First-principles data

Crystal & Space group & Theory & Result \\
\hline
TaPd$_{2}$Au$_{6}$ intermetallic & #12 & DFT-r2SCAN & elastic constant C$_{11}$ 191 GPa; elastic constant C$_{12}$ 145 GPa; elastic constant C$_{13}$ 140 GPa; elastic constant C$_{22}$ 211 GPa; elastic constant C$_{23}$ 165 GPa; elastic constant C$_{33}$ 206 GPa \\
Ba4Zn2Ga3 & C2/m & DFT-r2SCAN & elastic constant C$_{44}$ 9.6 GPa; elastic constant C$_{55}$ 19.2 GPa; elastic constant C$_{66}$ 16.9 GPa; elastic constant C$_{15}$ -2.9 GPa; elastic constant C$_{25}$ -1.4 GPa; elastic constant C$_{35}$ 4.9 GPa \\